Computed values

When an In atom (bonded to 5 O; to 6 O without the defect; 3.93 Å from the defect) at an O vacancy holding two H (charge 0; as two H on metals; the missing O was bonded to 2 In and 2 Ga; nearest metals In at 1.9 Å, Ga at 2.1 Å, In at 2.1 Å, Ga at 2.9 Å and Ga at 3.4 Å) in amorphous indium gallium oxide with an atomic In:Ga ratio of 2:1 is calculated with DFT-r2SCAN (remark: such values missed their lab check, which had only other elements; a learned potential made the glass; includes a lasting rearrangement of the glass), the ¹¹⁵In quadrupole coupling C_Q (eQV_zz/h) is 246 MHz and the electric field gradient asymmetry parameter is 0.23.